transition-state theory on rev-vdW-DF2//r²SCAN+rVV10 predicts that tricarbonyl(trimethylenemethane)ruthenium adsorbed on Ru(0001) surface covered by disordered RuO₂ with 3.8 OH/nm² (Ru native-oxide model) (surface cell area 1.57 nm², p = 10 Pa) (remark: not checked against measurements; includes a change of the surface's moments; its electronic state is in doubt; one patch of a glass that a learned potential made; the adsorbed molecule has a nearly broken bond) has a log10 of the equilibrium fractional coverage by the intact molecule at 250 °C, ignoring reactions of -10.6.
LAK gives β-yttrium trialuminide in R3̄m (cell and coordinates from the r²SCAN meta-GGA) an average Fermi velocity of 6.93 ×10⁵ m/s.
transition-state theory on optB88-vdW//r²SCAN+rVV10 gives the reaction H2 → H* + H* on bare Rh(111) surface (surface cell area 0.99 nm², p = 10 Pa) (remark: r2SCAN+rVV10 missed its lab check on barriers; assumes that the H is carried off; its electronic state is in doubt; no saddle was found; r2SCAN+rVV10's magnetism here may be an artefact; the adsorbed molecule has a nearly broken bond) a base-10 logarithm of the per-site net rate in s⁻¹ at 150 °C, assuming no competing reactions of 5.3, a base-10 logarithm of the per-site net rate in s⁻¹ at 250 °C, assuming no competing reactions of 5.2, a base-10 logarithm of the per-site net rate in s⁻¹ at 350 °C, assuming no competing reactions of 5.2 and a base-10 logarithm of the per-site net rate in s⁻¹ at 450 °C, assuming no competing reactions of 5.1.
B2GP-PLYP-D3(BJ)//ωB97X-D3(BJ) predicts that the OsOCl⁻ + O dissociation channel of electron attachment to an isolated OsO₂Cl molecule (remark: not checked against measurements) has a thermochemical reaction threshold ΔE(0 K) of 3.97 eV.
HSE06 on r²SCAN+rVV10 geometries gives wurtzite Al0.67Sc0.33N with Y on 8.33% of the cation sites ((0001) film at +1% biaxial strain, one quasi-random Al28Sc16Y4N48 cell) (remark: this method missed its lab check) a theoretical band gap (counting any defect levels) of 4.19 eV.
RPBE//rev-vdW-DF2 gives MoOI₂/Mo(321) (remark: the same calculation in rev-vdW-DF2 missed its lab check on binding energies; a bond is so stretched that an adsorbate may be little more than its pieces; some starts fell apart, so it may be short-lived) a harmonic ΔG_ads at 200 °C, 10 Pa of -3.98 eV, a harmonic ΔG_ads at 300 °C, 10 Pa of -3.67 eV and a harmonic ΔG_ads at 400 °C, 10 Pa of -3.38 eV.
a collision-limit estimate on CCSD(T)//PBE0-D3(BJ) predicts that the gas-phase reaction Hf(OMe)4(thf) → Hf(OMe)4 + THF (thf: tetrahydrofuran) (remark: not checked against measurements) has a log₁₀ of the upper-bound high-pressure-limit rate coefficient in s⁻¹ at 200 °C of 12.2.
LAK + Landauer transport gives the interface between Al- and Al₂-terminated θ-CuAl₂(110) slabs with 3.3 interfacial C atoms per nm² (layers listed bottom to top, close-packed directions aligned) (remark: the same calculation in r2SCAN missed its lab check on sharp joins of pure metals; an idealized interface) an area-normalized resistance of 0.807 fΩ m², an average electron reflection coefficient of 41.5 % and a G/A (Landauer) of 0.5148 ×10¹⁵ S/m².